First-principles data

Within r2SCAN meta-GGA, the (001) surface plane of Ti₂ZnN (Cmcm) is found to have a work function of 3.85 eV.
The (331) surface plane of TiTaRe₂ (Fm3̄m) was studied in r2SCAN meta-GGA, where its work function equals 4.38 eV.
The (1̄11) surface plane of Ti₇W(CO₃)₁₆ (P1̄) was studied in r2SCAN meta-GGA, where its work function equals 5.84 eV.
The (011̄8) surface plane of Zr₅C₃As₂ (R3̄m) was studied in r2SCAN meta-GGA, where its work function equals 3.32 eV.